DFT results

[CCSD(T)//ωB97X-D3(BJ)] the gas-phase ion-pair formation e⁻ + CClI3 → CClI2⁺ + I⁻ + e⁻ (remark: not checked against measurements): Eth (thermochemical, 0 K) = 6.25 eV
[LDA + Kubo-Greenwood on PBEsol geometries] IrAl [Pm-3m], randomly placed Al vacancies, 2.8 per 100 lattice sites, or 6% of the Al sites, atoms at rest, averaged over directions (remark: not checked against measurements; over 15% unsure, as the sampled cells differ; the extrapolation to zero broadening is over 20% unsure; the cells have too few levels near the Fermi level for a sure extrapolation; may be somewhat high, as the method gives the perfect crystal a resistivity too; spin-orbit coupling, which is left out, would probably raise it): residual (zero-temperature) resistivity = 10.3 μΩ cm, ρ_res/c (c = defect concentration) = 3.6 μΩ cm per % of sites
[LAK] pyrite-type osmium dioxide, cell and coordinates from the r²SCAN meta-GGA: ρλ at constant λ = 15.0 ×10⁻¹⁶ Ω m²
[LAK on r²SCAN geometries] am-In2O3, In atom (bonded to 5 O; 2.34 Å from the defect) at an O vacancy (charge +2; the missing O was bonded to 4 In; nearest metals In at 2.2 Å, In at 2.3 Å, In at 2.3 Å, In at 2.7 Å and In at 3.6 Å) (remark: such values missed their lab check, which had only other elements; a learned potential made the glass; includes a lasting rearrangement of the glass): ¹¹⁵In quadrupolar coupling constant C_Q = -375 MHz